Calculated properties

B3PAs2 (Imm2, #44) ((100)-plane biaxial strain: +2.4%) was studied in GFN1-xTB (tight binding), where its strain energy equals 16.83 meV atom⁻¹ and its average of the two in-plane principal stresses (tension taken as positive) equals 8.481 GPa. Within BLYP, TiCoTe4 (titanium cobalt telluride) (P2/m, #10) is found to have a mean density of states in a window of roughly ±0.2 eV centred on EF of 0.506 states/eV per atom.